DFT results

Ca5As4P4 (C2/m) by HSE -> hole Fermi surface complexity factor (HSE06) 2.6, hole mass mh along the lowest-mass direction with the HSE06 hybrid functional 0.48 mₑ, HSE06-calculated hole mass mh along the highest-mass direction 2.60 mₑ, minimum same-k energy spacing between the topmost valence band and the next near the valence band maximum in HSE06 0.13 eV, assured Nv*K* for holes (HSE06) 2.6, assured DOS mass md* for holes from HSE06 1.31 mₑ